Calculated properties

Task: estimate the DFT (r2SCAN) result for Al_ads on Al-terminated D0_22-Al3Ta(101) (bulk-terminated, minimum-surface-energy termination) (remark: not checked against measurements; this ideal face wouldn't be stable in equilibrium).
Answer: effective formation energy (against the bulk, stoichiometric crystal at 300 °C) -0.47 eV

Q: What does RPBE give for the Si adatom on the Si-terminated C54 TiSi2(011) surface (top atoms shifted to the lowest form found in the cut's own cell, with a the shortest axis and c the longest) (remark: not checked against measurements; its lowest form is Si vacancy plus 2 × Si adatom; this form of the face wouldn't be stable in equilibrium)?
A: The effective formation energy (against the bulk, stoichiometric crystal at 300 °C) is -0.39 eV.

Task: estimate the RPBE result for the Al vacancy on Al/Zr-terminated L12 Zr3Al(110) (ideal cut, lowest-energy termination) (remark: not checked against measurements; this ideal face wouldn't be stable in equilibrium).
Answer: effective formation energy (against the bulk, stoichiometric crystal at 300 °C) 0.10 eV

Task: estimate the DFT-PBEsol result for a native molybdenum interstitial in Mo3Al [Pm-3n] (remark: not checked against measurements).
Answer: effective formation energy (stoichiometric crystal at 300 °C) 7.61 eV

Q: What does DFT-PBEsol give for V_Os-V_Si divacancy in OsSi [Pm-3m] (remark: the same calculation in r2SCAN missed its lab check on diffusion in compounds)?
A: The effective formation energy (stoichiometric crystal at 300 °C) is 2.52 eV.

Task: estimate the RPBE result for a vacancy on the Al sublattice at the Al/Li-terminated (111) facet of L1_2-type Al3Li (most stable of the surface-atom displacements tried in the original surface cell) (remark: not checked against measurements; its lowest form is Al vacancy plus Li on Al's site plus Al on Li's site; a lower form of the defect may exist; this form of the face wouldn't be stable in equilibrium).
Answer: effective formation energy (against the bulk, stoichiometric crystal at 300 °C) 0.30 eV

Q: What does RPBE give for the Zr vacancy on Al-terminated L12 Al3Zr(110) (ideal cut, lowest-energy termination) (remark: not checked against measurements)?
A: The effective formation energy (against the bulk, stoichiometric crystal at 300 °C) is 1.27 eV.

Task: estimate the DFT (r2SCAN) result for substitutional Si on the Hf sublattice paired with a single Hf vacancy in HfSi [Pnma] (remark: this method missed its lab check on diffusion in compounds).
Answer: effective formation energy (stoichiometric crystal at 300 °C) 5.48 eV